Computed values

According to r2SCAN-L, Sc$_{3}$S in Cmcm, no. 63 (+3% uniaxial strain parallel to [010]) has a density of states within about 0.2 eV of the Fermi energy of 0.905 states/eV per atom.
At the DFT (r2SCAN) level, Cr$_{5}$Ir in P4/mmm, no. 123 (-2% (100) biaxial strain) (remark: doubtful) shows a density of states within about 0.2 eV of the Fermi energy of 0.769 states/eV per atom, a spin polarization near the Fermi level of 85.85 %, a maximum spin magnetic moment on a single atom of 2.683 μB, a strain energy per atom of 9.872 meV/atom and a mean in-plane stress σ$_{∥}$ (positive = tensile) of -6.133 GPa.
According to PET-MAD-S 1.6+D3(BJ) (machine-learned potential), HgAl$_{2}$Po$_{4}$ in I$\bar{4}$, no. 82 (remark: without LO-TO splitting) has a highest phonon wavenumber at q = 0 (without LO–TO splitting) of 312 cm-1.
At the DFT (r2SCAN) level, CoGaGe in Pnma, no. 62 (-2.25% biaxial strain parallel to (001), zero out-of-plane strain) shows a density of states within about 0.4 eV of the Fermi energy of 0.532 states/eV per atom, a strain energy per atom of 13.50 meV/atom and a mean in-plane stress σ$_{∥}$ (positive = tensile) of -7.273 GPa.
According to hybrid DFT (HSE06), Zr$_{3}$Rh$_{2}$PdAlIn$_{2}$ in Amm2, no. 38 has a V/N of 18.4 Å3/atom.
At the PBEsol0 level, CuCd$_{2}$GaS$_{4}$ in I$\bar{4}$2m, no. 121 (-1.5% uniaxial strain parallel to [001]) shows a calculated smallest direct gap of 2.492 eV.
At the DFT (PBEsol) level, Ti$_{4}$Ni$_{5}$Ga in P4/mmm, no. 123 shows an enthalpy of formation of -0.40 eV per atom.
At the HLE17 level, U3Si2C2 in I4/mmm shows a net spin moment of 1.04 μ_B/atom.
At the DFT (r2SCAN) level, In$_{3}$Ga$_{5}$Sb$_{5}$As$_{3}$ in Pmm2, no. 25 shows a V/N of 28.8 Å3/atom.
At the DFT (PBEsol) level, La4PTe2O in P2/m (remark: without LO-TO splitting) shows a highest phonon wavenumber at q = 0 (without LO–TO splitting) of 307 cm-1.
According to SevenNet-0 (machine-learned potential), Mn3PdNi4 in I4/mmm (remark: doubtful: it relaxed to a cell whose proportions differ from the given one's by over 8%) has an elastic stiffness constant C$_{44}$ of 61.42 GPa, a ν$_{H}$ of 0.351, a longitudinal wave velocity of the polycrystalline aggregate of 5.057 km s⁻¹, a speed of sound (shear waves, polycrystal) of 2.424 km s⁻¹ and a Debye temperature from elastic wave velocities of 348.6 K.
According to PET-MAD-S 1.6 (machine-learned potential), SnGeSeTe in R$\bar{3}$m, no. 166 (R$\bar{3}$m atomic arrangement with 25% mixed pairs) has a V/N of 27.1 Å3/atom.
At the hybrid DFT (HSE06) level, YScO$_{4}$ in Cm, no. 8 (+0.5% (001) biaxial strain) shows a length of lattice vector a of 6.725 angstrom, a unit cell dimension b of 3.561 angstrom, a c-axis lattice parameter of 5.919 angstrom, a crystal density of 4.660 g/cm^3, an average distance from each atom to its closest neighbor of 1.916 angstrom and a d$_{min}$(O–first shell) of 1.446 angstrom.
According to ωB97X, IrAuS$_{4}$ in P2/m, no. 10 (+0.75% (001) biaxial strain) has a calculated smallest direct gap of 6.073 eV.
At the r2SCAN+D3(BJ) level, CdAsI in P2$_{1}$/m, no. 11 (lattice fixed to that of CdSbI) shows a density of states within about 0.2 eV of the Fermi energy of 0.181 states/eV per atom, a shear modulus (VRH average) of 5.17 GPa, a VRH-averaged elastic modulus E of 10.88 GPa and a ν$_{H}$ of 0.052.
According to GLLB-SC, OCl2 in I41/amd (at 1 GPa) (remark: doubtful) has a harmonic average of the effective mass of holes over crystal directions of 3.073 m_e.